With r2SCAN+U, we obtain for Cs2 F6 Ge1 V1 (space group Fm$\bar{3}$m) a magnetisation of 0.21 T.